Computed values

1. BaCuCrTeS$_2$ in P2$_1$/m: r2SCAN+rVV10 (remark: doubtful: it includes the strain energy of another functional's geometry) energy of formation -1.2 eV per atom
2. palladium telluride Pd$_3$Te$_4$ in Fd-3m: HSE energy of formation -0.4 eV per atom
3. RhAsTe in Pca2$_1$: HSE energy of formation -0.7 eV per atom
4. VIr3 in Pm-3m: LDA (remark: doubtful: it includes the strain energy of another functional's geometry) energy of formation -0.5 eV per atom
5. In2GaBNP3 in P1: MACE-MPA-0 (machine-learned potential) energy of formation -0.1 eV per atom
6. Y$_3$IrCuNiAl$_3$ in P-6: OFR2 energy of formation -0.7 eV per atom
7. ordered PuSb$_{0.25}$P$_{0.75}$ in Pm-3m: r²SCAN energy of formation -1.3 eV per atom
8. strontium iron tin oxide Sr$_3$Fe$_2$SnO$_9$ in P-3m1: r²SCAN energy of formation -2.3 eV per atom
9. intermetallic SrRhSn in P4/nmm: PET-OMAD-S (machine-learned potential) energy of formation -0.6 eV per atom
10. Hf$_2$Nb$_2$CN$_3$ in P2/m: HSE (remark: doubtful: it includes the strain energy of another functional's geometry) energy of formation -1.2 eV per atom
11. Pd2AuSn4 in C2/m: r²SCAN energy of formation -0.3 eV per atom
12. intermetallic Sc$_2$Co$_3$Pt in R-3m: HSE (remark: doubtful) energy of formation -0.7 eV per atom